First-principles data

1. Si6 V1 W2 (Immm), under 12 GPa pressure: r2SCAN volume 12.5 Å³ per atom
2. Co3 Cr1 (Pmmn): r2SCAN (remark: doubtful) lowest optical phonon at the zone centre (negative if imaginary) 139.2 cm⁻¹
3. C1 N2 Ti9 Zn3 (P-3m1): HSE06 theoretical band gap 0.00 eV
4. O8 Pb1 Sc4 Sr1 (P-31m): LAK theoretical band gap 3.46 eV